First-principles data

At the r2SCAN+SOC level, ordered CuGaSe$_{0.5}$Te$_{1.5}$ [#5] (-2.4% biaxial strain in the (001) plane) shows a strain energy per atom of 9.247 meV per atom and an average in-plane normal stress (+ tensile, − compressive) of -2.422 GPa. At the vdW-DF2 level, Ba2LaTaO6 [C2/m] (-3% biaxial strain in the (001) plane) shows a strain energy per atom of 18.03 meV per atom and an average in-plane normal stress (+ tensile, − compressive) of -5.652 GPa. At the rVV10 level, tin sesquioxide (Sn$_2$O$_3$) [#12] (-1% biaxial strain in the (001) plane) shows a strain energy per atom of 1.186 meV per atom and an average in-plane normal stress (+ tensile, − compressive) of -1.196 GPa. At the DFT-r2SCAN level, tetragonal silver gallium sulfide (-1.5% biaxial strain in the (110) plane) shows a strain energy per atom of 3.194 meV per atom and an average in-plane normal stress (+ tensile, − compressive) of -1.584 GPa.